Within HSE06, a (0001)-oriented surface of Ho2 O3 (P-3m1) (11.5 Å slab) (remark: not the ground state) is found to have a net magnetic moment μ of 1.60 Bohr magnetons per atom.
Within r²SCAN+rVV10, an ultrathin sheet of rhombohedral CrCl3 (R-3) (thickness 1 layer) is found to have a cleavage energy Ecl of 0.21 J/m².
Within PET-OMat-S (machine-learned potential), Ca1 Ga4 Ni1 (Pmma) is found to have a bulk modulus K of 62 GPa.
Within r2SCAN, Fe1 Hf3 Ru4 (P4/mmm) is found to have a density of states N(E) averaged over approximately EF ± 0.4 eV of 0.299 states/eV per atom, a spin polarisation near the Fermi level of 16.61 % and a maximum spin magnetic moment on a single atom of 3.479 μB.
Within r2SCAN, a Br atom occupying a C lattice site (Br_C) (5-fold site) in rhombohedral Al4C3 (R-3m) (site fraction 1/27) is found to have a ΔE_sub of 6.00 eV.
Within PBEsol, an O atom occupying a N lattice site (O_N) in N1 Ni1 Si1 Sr1 (P4/nmm) (site fraction 1/8) is found to have a density of states N(E) averaged over approximately EF ± 0.4 eV of 0.357 states/eV per atom.
Within PBEsol, Fe substituting for Co in LaCoAs2 (C2/m) (1 in 8) (remark: doubtful) is found to have a density of states N(E) averaged over approximately EF ± 0.4 eV of 0.717 states/eV per atom, a spin polarisation near the Fermi level of 5.45 %, a total magnetic moment per cell of 1.633 μB and a maximum spin magnetic moment on a single atom of 0.536 μB.
Within PBEsol, a Li atom occupying a Cu lattice site (Li_Cu) in Cu1 Si2 Zr1 (P4/nmm) (site fraction 1/8) is found to have a density of states N(E) averaged over approximately EF ± 0.4 eV of 0.372 states/eV per atom.
Within PBEsol, Ir substituting for Cd in CdAs2 (I4122) (1 in 8) is found to have a calculated energy of the lowest unoccupied state relative to the highest occupied state of 0.000 eV.
Within r²SCAN+rVV10, a neutral Pb vacancy (4-fold site) in PbZnS2 (P3m1) (32-atom cell) (remark: doubtful) is found to have a total magnetic moment per cell of 0.444 μB and a maximum spin magnetic moment on a single atom of 0.137 μB.
Within r2SCAN, a (100)-oriented surface of Ba1 Ir1 Rh1 Sn2 (P4/nmm) (4.6 Å slab) is found to have an average nearest-neighbor distance of 2.712 Å, a slab thickness d between the centres of the outermost atoms of 3.163 Å and a shortest interatomic distance d_min of 2.627 Å.
The (100) surface of Mn2ZrWO8 (Cmmm) (9.7 Å film) was studied in PBEsol+DMFT (remark: not the ground state), where its maximum dynamically screened moment of a d shell in the paramagnetic state equals 4.747 μB and its largest instantaneous d-shell magnetic moment equals 4.774 μB.
Within r2SCAN, a Na atom occupying a Ta lattice site (Na_Ta) in O5 Ta2 (Cmmm) (site fraction 1/8) is found to have a maximum spin magnetic moment on a single atom of 0.736 μB.
Within mBEEF, N4 Nb1 Ta1 Zn1 (Imma) is found to have a harmonic mean of the directional hole effective masses of 0.282 mₑ.
ZnReF6 (R-3) was studied in HSE06, where its net magnetic moment μ equals 0.38 Bohr magnetons per atom.
Within r²SCAN+D3(BJ)-ATM, a (010)-oriented surface of Ag1 Mo6 (Fmmm) (8.8 Å slab) is found to have a density of states N(E) averaged over approximately EF ± 0.2 eV of 0.853 states/eV per atom.
Within r²SCAN+SOC, a (100)-oriented surface of Pd2 Si2 Sr1 (I4/mmm) (4.3 Å slab) is found to have a calculated energy band gap of 0.00 eV.
Within BEEF-vdW, Ba1 Ca3 Sn4 Zn4 (Cm) (remark: doubtful: it includes the strain energy of another functional's geometry) is found to have a mixing energy relative to CaZnSn and BaZnSn in the P63mc structure of 26.68 meV/atom.
Cr1 Cs2 I6 In1 (Fm-3m) was studied in HSE06 (remark: not the ground state), where its net magnetic moment μ equals 0.30 Bohr magnetons per atom.
Ga substituting for Co (next to 8 Co) in Fe3Co5 (R-3m) (1 in 20) was studied in BEEF-vdW, where its density of states N(E) averaged over approximately EF ± 0.4 eV equals 0.902 states/eV per atom, its spin polarisation near the Fermi level equals -66.27 % and its maximum spin magnetic moment on a single atom equals 2.792 μB.
Zn substituting for Ga (site 4 of 5) in In3Ga5Se6S2 (Pm) (1 in 10) was studied in LDA, where its calculated largest gap near EF equals 0.366 eV and its calculated energy of the lowest unoccupied state relative to the highest occupied state equals 0.000 eV.
A neutral missing B atom (v_B) (site 2 of 5) in B6 C1 Li1 (Amm2) (64-atom host supercell) was studied in rev-vdW-DF2, where its total magnetic moment per cell equals 0.934 μB and its maximum spin magnetic moment on a single atom equals 0.291 μB.
Within PBEsol, a (010)-oriented surface of Cr1 Mn1 O6 Y2 (P21/c) (5.6 Å slab) (remark: not the ground state) is found to have a maximum spin magnetic moment on a single atom of 3.120 μB.
Within SCAN+rVV10, a (111)-oriented surface of Mn (Pm-3n) (6.6 Å slab) (remark: doubtful) is found to have a density of states N(E) averaged over approximately EF ± 0.2 eV of 0.604 states/eV per atom, a spin polarisation near the Fermi level of -4.47 % and a maximum spin magnetic moment on a single atom of 3.969 μB.